DFT results

Sr₆PdCd₂ (space group P6̄2m, No. 189), wavelength: 633, thickness: 10 by PBEsol, for the best-conducting or the mean polarisation → energy of the lowest plasmon for the best-conducting or the mean polarisation 8.25 eV